Calculated properties

α-LiAlO2, (11-20) slab, 4.2 Å thick layer by PBEsol+D3(BJ) (remark: doubtful: it includes the strain energy of another functional's geometry) -> E_surf 3.01 J/m2
ordered Hf0.2Ti0.8N (R-3m), C substitutional on N (C_N) (site 2 of 3), 1 in every 20 substituted by GGA-PBEsol -> ΔE_sub 1.74 eV
beta-Ga2O3 (C2/m), (100) slab, 11.9 Å thick layer by GGA-PBE -> calculated direct band gap 2.268 eV; vs measured: bulk Ga2O3 (β, C2/m): smallest direct gap 4.9 eV (ARPES)
Cd2SeS (Pmn21), (100) surface, 4.3 Å film by HSE06@PBE -> calculated direct band gap 2.842 eV
BaPbHf2O6 (I4mm) by LDA -> V/N 13.9 Å^3/atom
PbSn (R-3m), Ag substitutional on Pb (Ag_Pb), 1 in every 16 substituted by GGA-PBEsol -> ΔE_sub 0.00 eV
monoclinic AlNbO4 (C2/m), As substitutional on O (As_O) (site 2 of 4), 1 in every 32 substituted by r²SCAN (remark: doubtful) -> net μ_spin per cell 1 Bohr magnetons, largest local magnetic moment (spin contribution) 0.288 Bohr magnetons
Ca2PtZn (Amm2) by LDA (remark: doubtful: it includes the strain energy of another functional's geometry) -> enthalpy of formation -0.62 eV/atom